Simulation summary

crystal & symmetry & functional & remark & machine-learned force field (MLFF) energy of side-by-side H2O dissociation products at MLFF-optimized geometries [eV] \\
\hline
MgCu2(10-10) slab & P63/mmc & PET-MAD, on structures that it relaxed and DFT didn't & on (10−10), O next to Cu and Mg, H to Cu & -2.27 \\